Computed values

When cubic Mg₃ZnO₄ (Pm3̄m, no. 221) (+0.75% [001]/[110] shear strain) is calculated with HSEsol, the calculated VBM–CBM gap is 4.09 eV.

When tetragonal K₂CdSiSe₄ (I4̄, no. 82) is calculated with PET-OMAD-S (machine-learned potential), the E_form is -0.83 eV per atom.

We ran PBE on monoclinic AlIn₃PAs₃ (Pm, no. 6) (pressurized to 6 GPa) and found that its electron effective mass m* is 0.06 m_0.

We ran HSE06 on orthorhombic Zr₃SiO₈ (Cmmm, no. 65) and found that its calculated VBM–CBM gap is 4.14 eV.

When orthorhombic NbMo (Cmmm, no. 65) (under biaxial strain of +3% in the (100) plane) is calculated with PBEsol, the density of electronic states g(E) within roughly 0.2 eV on either side of the Fermi level is 0.679 states/eV per atom, the Fermi velocity averaged over the Fermi surface is 6.979 10⁵ m/s, the strain-induced change in total energy is 35.54 meV per atom and the average of the two in-plane principal stresses (tension taken as positive) is 11.60 GPa.

We ran HSE06 on tetragonal PbZrO₂Se (P4/mmm, no. 123) (using the BaZrO₂Se cell parameters) and found that its calculated direct gap Eg,dir is 1.926 eV.

We ran GW (G₀W₀@LDA) on trigonal SiGe (P3m1, no. 156) (under biaxial strain of +1% in the (101̄0) plane) and found that its calculated direct gap Eg,dir is 1.154 eV.

When a sheet of Sn2WCrS8 (+4.5% biaxial strain in its plane) is calculated with r2SCAN, the net magnetic moment μ is 0.15 Bohr magnetons per atom.

When Zn2ScAl3O8 (R-3m) (+0.8% biaxial strain in the (0001) plane) is calculated with PBEsol, the strain-induced change in total energy is 1.360 meV per atom and the average of the two in-plane principal stresses (tension taken as positive) is 2.912 GPa.

We ran PBE on tetragonal NaBaZrBiO₆ (P4₂/mmc, no. 131) and found that its E_form is -2.19 eV per atom.

We ran PBEsol on SnGe3 (P3m1) (+2.4% uniaxial strain along [0001], other dimensions held) and found that its strain-induced change in total energy is 5.531 meV per atom and its uniaxial stress σ (positive in tension) is 2.865 GPa.

When tetragonal NaSn₂ (I4/mmm, no. 139) is calculated with PBE+D3, the E_form is -0.10 eV per atom. Experiment gives NaSn2 (phase not stated) a formation enthalpy of -0.289 eV/atom (298 K).

We ran PBEsol on rhombohedral MnCr₂TiO₆ (R3, no. 146) and found that its net magnetic moment μ is 0.10 Bohr magnetons per atom.

When hexagonal CoAg (P6̄m2, no. 187) (ferromagnetic (101̄0) planes stacked antiferromagnetically) is calculated with revPBE, the density of electronic states g(E) within roughly 0.4 eV on either side of the Fermi level is 1.446 states/eV per atom, the maximum local spin moment is 1.795 μ_B and the energy difference ΔE relative to the calculation started from ferromagnetic (FM) order is 193.2 meV per Co atom.

When orthorhombic InGa₂N₂Sb (Imm2, no. 44) (under biaxial strain of +2% in the (001) plane) is calculated with PBEsol, the density of electronic states g(E) within roughly 0.2 eV on either side of the Fermi level is 0.203 states/eV per atom and the average of the two in-plane principal stresses (tension taken as positive) is 2.729 GPa.

When tetragonal HfZrGe₂O₈ (I4̄, no. 82) (+3% (001) biaxial strain, out-of-plane dimension fixed) is calculated with PBE, the average of the two in-plane principal stresses (tension taken as positive) is 14.49 GPa.

When rhombohedral BaAl₂SnO₆ (R32, no. 155) is calculated with vdW-DF (remark: doubtful: it includes the strain energy of another functional's geometry), the E_form is -2.48 eV per atom.

When Fe3Co5 (Pmm2) (+1.5% uniaxial strain along [001]) is calculated with MACE-MPA-0 (machine-learned potential), the mean atomic volume is 11.6 A^3/atom.

We ran PBE on orthorhombic SrPbHf₂O₆ (Pmm2, no. 25) (under biaxial strain of -1.5% in the (001) plane) (remark: doubtful) and found that its strain-induced change in total energy is 6.003 meV per atom.

We ran PBE on orthorhombic ZrFe₆Si₆ (Cmmm, no. 65) (under uniaxial strain of +2.25% in the [11̄00] direction) (remark: doubtful) and found that its net magnetic moment μ is 0.00 Bohr magnetons per atom.

When orthorhombic TiMoN₂ (Pmm2, no. 25) (under biaxial strain of -1% in the (100) plane) is calculated with PET-OMat-S (machine-learned potential), the strain-induced change in total energy is 3.942 meV per atom and the average of the two in-plane principal stresses (tension taken as positive) is -6.678 GPa.

We ran PBE on tetragonal sodium tetrathiostannate (P4̄2₁c, no. 114) and found that its mean atomic volume is 24.5 A^3/atom.

When alpha-LiFeO2-type lithium indium oxide (under biaxial strain of +1.2% in the (001) plane) is calculated with PBEsol, the electron effective mass m* is 0.30 m_0.

We ran rev-vdW-DF2 on HfPtS4 (P3m1) (on the lattice of HfSnS4) and found that its B0 is 24 GPa.